crystal  space group  system  theory  remark  adsorption energy per N atom (against ½ N2, negative if bound, without zero-point energy) [eV]
Ir (iridium)  Fm-3m  freestanding (110) thin film (t = 0.68 nm), 5 atomic layers thick, top surface covered by an ordered nitrogen overlayer at 9.5 atoms nm⁻²  r2SCAN  not checked against measurements; the adsorbed layer is unstable against desorbing as molecules; for the clean film: magnetic here, unlike the bulk, perhaps spuriously  0.62
NiAl (nickel monoaluminide)  Pm-3m  freestanding (100) thin film (t = 1.29 nm), 9 atomic layers, Al-terminated on both sides, ordered N adlayer of 6.1 atoms/nm² on the top surface  r2SCAN  not checked against measurements  -1.24